We ran hybrid DFT (HSE06) on NiAs-type SnIr (+0.5% biaxial strain in the (11-20) plane) and found that its theoretical band gap is 0.0 eV. When hexagonal Ba3Na3AsSb2 in P-62m is calculated with hybrid DFT (HSE06), the theoretical band gap is 1.2 eV. We ran DFT (r2SCAN) on orthorhombic HfTi3C3N in Amm2 and found that its theoretical band gap is 0.0 eV. We ran HISS on Al2S2Se in Imm2 and found that its theoretical band gap is 2.5 eV.